Computed values

chalcopyrite InLiSe2 was studied in HSE06, where its average volume per atom equals 26.3 Å^3/atom.
Within vdW-DF2, C18H12IN3O3 (P-1, no. 2) is found to have an average volume per atom of 11.0 Å^3/atom.